Formula & Symmetry & System & measured & Method & Remark & Result \\
\hline
InAgTe2 & P-421m & (100) surface plane, 14.7 Å slab & - & r²SCAN+D3(BJ) & doubtful: it includes the strain energy of another functional's geometry & surface energy γ 0.21 J/m² \\
Li3Ag2 & P4/mmm & (110) surface, 6.7 Å film & - & PBE+D4 & - & work function φ 3.55 eV \\
AuAg & R-3m & (11-20) surface plane, 5.8 Å slab & - & GGA-PBE & - & surface energy γ 0.88 J/m² \\
IrNiSi2 & Pmm2 & - & - & MACE-MPA-0 (machine-learned potential) & - & GH 69.44 GPa; Young's modulus (Voigt–Reuss–Hill average) 184.5 GPa; VRH Poisson's ratio 0.328; vL (polycrystal) 5.190 km s⁻¹; shear sound speed (polycrystalline) 2.624 km s⁻¹; Debye temperature (elastic) 376.0 K \\
α-cristobalite SiO2 & P41212 & (001) surface plane, 5.3 Å slab & SiO2 (amorphous): ionisation energy 9.4 eV & GGA-PBEsol & - & ionization potential (IP) 7.61 eV \\
CdF2 & - & neutral Cd vacancy in a sheet, 36-atom cell & - & LAK & - & M_tot per cell 2 Bohr magnetons; largest atomic spin magnetic moment 0.163 Bohr magnetons \\
Co4AlSiO8 & F-43m & - & - & MACE-MPA-0 (machine-learned potential) & - & volume 10.1 Å³/atom \\
SnPbGe2Se4 & Pm & - & - & rVV10 & - & volume 27.3 Å³/atom \\